r2SCAN on HSE06 geometries predicts that B on Si's site next to vanadium (V, which isn't a vacancy) on Si's site in 4H-SiC (P63mc) (4H polytype, charge -1, spin 1/2, on the hexagonal site of Si and the quasi-cubic site of Si, about C1 symmetry, nucleus: C with 1 B at 1.73 Å, 2 Si at 1.87 to 1.88 Å and 1 V at 1.95 Å, 1.95 Å from the atom with the most spin) has a spin density integrated over the atom's Voronoi cell of -0.022 electrons.
HSE06 predicts that the Ti_Hf–Fᵢ pair in monoclinic hafnium(IV) oxide (P2₁/c, monoclinic) (charge -2, spin 1/2, about C1 symmetry, nucleus: F with 3 Hf at 2.19 to 2.37 Å and 5 O at 2.28 to 2.52 Å, part of the defect, 3.25 Å from the atom with the most spin) has a spin density integrated over the atom's Voronoi cell of 0.003 electrons and a l = 1 component of the spin population in the atom's PAW sphere of 0.001 electrons.